Computed values

| crystal | case | theory | remark | tilt of the tails from the surface normal [degrees] |
|---|---|---|---|---|
| bare Al(111) | ordered monolayer of the phosphonic acid C11H25O4P (R-PO(OH)2 → RPO3H* + ½ H2, R = 11-hydroxyundecyl), 4.84 molecules per nm², 1 per cell | rev-vdW-DF2 | this kind of calculation missed its lab check; such tilts were far too large | 35 |